Computed values

crystal & symmetry & theory & Wigner coherence term as a fraction of the total lattice thermal conductivity at 300 K (r2SCAN, Boltzmann transport) [%] & ratio of κL in the most conductive direction to that in the least conductive at 300 K (Boltzmann transport, r²SCAN) & lowest principal lattice thermal conductivity at 300 K from the phonon Boltzmann equation with r2SCAN force constants [W/(m K)] & mean ratio of phonon line width to phonon frequency at 300 K (DFT-BTE, r2SCAN) [%] & orientationally averaged κ_lat at 300 K from r2SCAN [W/(m K)] \\
\hline
zinc-blende BeSe & F-43m & Boltzmann equation in r2SCAN & 0.00 & 1.00 & 100.14 & 0.20 & 100.1 \\